First-principles data

Calculations on the reaction [C5H7O2]* + MoO2Cl2 → Cl* + [C5H7O2]MoO2Cl* at a full inhibitor layer of acetylacetone (enol) (bound by Hacac + OH* → C5H7O2* + H2O; 0.7 per nm²) on methylated amorphous SiO2 (a model of SiOCH), with 2.8 Si-CH3 and 1.4 OH per nm² (1.45 nm² cell) with ωB97M-V//r²SCAN+rVV10 (remark: not checked against measurements; one patch of a glass that a learned potential made; the slab may have a lower form) yield a reaction energy to the adsorbed products, relative to the separated reactants of 0.86 eV. With r²SCAN+rVV10//rev-vdW-DF2, we obtain for the reaction Ru(C6H6)* → Ru(cyclo[CCHCHCHCHCH])* + H* on Ru(10-11) (remark: this method puts whole depositions too far uphill) a ΔEr (each adsorbed species calculated separately) of -0.38 eV. Calculations on the reaction MoOCl4 → MoOCl3* + Cl* at a full inhibitor layer of butanethiol (bound by BuSH → C4H9* + S* + ½ H2; 2.7 per nm²), less one molecule per cell, on clean W(110) (A = 1.48 nm² per cell) with rev-vdW-DF2//r²SCAN+rVV10 (remark: not checked against measurements; other bonds change too) yield a reaction energy to the adsorbed products, relative to the separated reactants of -5.14 eV. Calculations on the reaction NbCp(CO)3* → NbCp(CO)2* + CO* on Si-terminated NbSi2(10-12) with rev-vdW-DF2 (remark: this method puts whole depositions too far uphill; the surface itself rearranges) yield a ΔEr (each adsorbed species calculated separately) of -0.62 eV. Calculations on MoO2Cl* dissociation to MoOCl* + O* at the (110) surface of molybdenum with rev-vdW-DF2 (remark: this method puts whole depositions too far uphill) yield a ΔEr (each adsorbed species calculated separately) of -0.64 eV. Calculations on the surface step H2O* + Cl* → HCl* + OH* on the Ni/Si-terminated (111) face of NiSi with r²SCAN+rVV10//rev-vdW-DF2 (remark: not checked against measurements) yield a ΔEr (each adsorbed species calculated separately) of 0.63 eV. With HSE06-D3(BJ)//r²SCAN+rVV10, we obtain for the etch step (*NH)2(*O)Si(OH) + HF(g) → (*NH)2SiF(OH) + *OH (HF breaking the Si-O back bond, with a neighbouring group of the surface as the proton's relay) on amorphous Si2N2O with surface concentrations [NH2] = 1.7 nm⁻², [OH] = 3.4 nm⁻² and [NH] = 3.4 nm⁻² (at the Si atom initially bonded to two O (1.62, 1.66 Å) and two N (1.70, 1.73 Å), 1.66 Å bond cleaved, 1.18 nm² surface cell) (remark: not checked against measurements; its edge-sharing tetrahedra may be unusually reactive; one patch of a glass that a learned potential made; one site of one small amorphous model; the surface is metastable, as it has a lower form) a product energy minus the sum of the isolated reactant energies of -0.41 eV. Calculations on the elementary step Al(CH3)3* + * → Al(CH3)2* + CH3* on Ni(111) with r²SCAN+rVV10//rev-vdW-DF2 (remark: this method puts whole depositions too far uphill) yield a ΔEr (each adsorbed species calculated separately) of -0.38 eV. Calculations on the reaction Ti(NH)Br3* → Ti(HBr)NBr2* on N/Ti-terminated TiN(100) with optB88-vdW//rev-vdW-DF2 (remark: this method puts whole depositions too far uphill; a bond is so stretched that an adsorbate may be little more than its pieces) yield a ΔEr (each adsorbed species calculated separately) of 2.31 eV. Calculations on the reaction [C4H10N]H* + Hf(NMe2)4 → [C4H10N]Hf(NMe2)3* + HNMe2 (Hf(NMe2)4 = tetrakis(dimethylamido)hafnium) at a full inhibitor layer of butylamine (bound by BuNH2 → C4H11N*; 1.7 per nm²) on amorphous Si3N4 with 4.3 NH2 and 4.3 NH per nm² (1.16 nm² cell) with r²SCAN+rVV10 (remark: not checked against measurements; its edge-sharing tetrahedra may be unusually reactive; one patch of a glass that a learned potential made; other bonds change too; the slab has a lower form) yield a reaction energy to the adsorbed products, relative to the separated reactants of -1.39 eV and a ΔE_rxn (separated reactants → separated products) of -0.96 eV. With r²SCAN+rVV10//rev-vdW-DF2, we obtain for MoCl* dissociation to Mo* and Cl* on the Si-terminated (112) surface of tetragonal MoSi2 (remark: this method puts whole depositions too far uphill) a ΔEr (each adsorbed species calculated separately) of 0.63 eV. Calculations on the reaction Hf(NMe2)4 → Hf(NMe2)3* + NMe2* (Hf(NMe2)4 = tetrakis(dimethylamido)hafnium) at a full inhibitor layer of aniline (bound by aniline → C6H6N* + ½ H2; 2.0 per nm²), less one molecule per cell, on clean Co(0001) (A = 1.47 nm² per cell) with rev-vdW-DF2//r²SCAN+rVV10 (remark: not checked against measurements) yield a reaction energy to the adsorbed products, relative to the separated reactants of -1.60 eV. Calculations on the reaction Al(hfac)(CH3)* → Al(CH3)* + hfac* on Rh(211) (hfac: hexafluoroacetylacetonate) with RPBE//rev-vdW-DF2 (remark: this method puts whole depositions too far uphill) yield a ΔEr (each adsorbed species calculated separately) of 0.79 eV. Calculations on the reaction Ge2H5* → GeH* + GeH4(g) (elimination from an adsorbed fragment; the group's GeH3 leaves with one of its own H atoms) at the two atoms of one dimer (Ge-Ge2H5 and Ge-H) on otherwise H-covered Si(001)-2×1 (2.36 nm² cell) with ωB97M-V//r²SCAN+rVV10 with a CCSD(T) cluster correction (remark: not checked against measurements) yield an E_rxn to fully separated products of 1.68 eV, a reaction energy with products still adsorbed of 1.39 eV and a desorption energy of the gas-phase product of 0.29 eV. Calculations on *Ta(CH3)2Cl → *Ta(CH3)2 + *Cl on Al3Ta(110) (Al-terminated) with r²SCAN+rVV10//rev-vdW-DF2 (remark: this method puts whole depositions too far uphill) yield a ΔEr (each adsorbed species calculated separately) of 0.37 eV. Calculations on the reaction Si-C + H2O → Si-OH + H-C of one molecule with one Si-C bond in H-containing amorphous SiOCN (11 at.% H, simulated as Si40O40N18C10H14) (at a single typical bond 1.88 Å long, where the attacked Si has 2 Si–O, 1 Si–N and 1 Si–C bonds and the leaving C has 2 C–H and 2 C–Si bonds, the reacting one at 106°, 106° and 129° to the others) with rev-vdW-DF2 on r²SCAN+rVV10 geometries (remark: the same calculation in r2SCAN+rVV10 missed its lab check on reaction energies; the glass is a bond-switching model) yield an energy of the product minus that of the free molecule plus the empty glass of 0.33 eV.